Calculated properties

Hg3S3SeZn (space group P3m1)
functional: DFT (r2SCAN)
minimum optical phonon frequency ω_min at the Γ point (imaginary modes negative): 14.79 1/cm

H6LiLuRu (space group F-43m)
functional: r²SCAN+D3(BJ)-ATM
static k value: 12.8

Ca2GeS4Sn (space group P2/m), same cell size and shape as Ca2SnGeSe4
functional: SevenNet-l3i5 (machine-learned potential)
minimum optical phonon frequency ω_min at the Γ point (imaginary modes negative): -105.2 1/cm

Al2N4ScY (space group R3m)
functional: DFT-PBEsol
incompressibility: 212 GPa

Ag4EuMg2Sr5 (space group I4/mmm)
functional: DFT (r2SCAN)
C13: 21.58 GPa
C33: 34.45 GPa
C44: 16.08 GPa
largest local spin magnetic moment μ_spin: 6.994 μ_B
νH: 0.296
polycrystalline longitudinal elastic wave velocity vl: 3.068 km/s

AsBiCs4Sb4 (space group Fmm2), same cell size and shape as Fr4BiAsSb4
functional: PET-MAD-S 1.6 (machine-learned potential)
minimum optical phonon frequency ω_min at the Γ point (imaginary modes negative): 20.30 1/cm

In3Al2GaSb6 (space group P31m), +1.5% biaxial strain in the (0001) plane, other dimensions held
functional: DFT (r2SCAN)
⟨dNN⟩: 2.734 Å
smallest first-neighbour distance of aluminum: 2.691 Å
maximum first-shell bond length around aluminum: 2.756 Å

Cu2Zr3 (space group I4/mmm), at p = 4 GPa
functional: DFT-PBEsol
remark: without LO-TO splitting
top zone-centre optical mode: 242 1/cm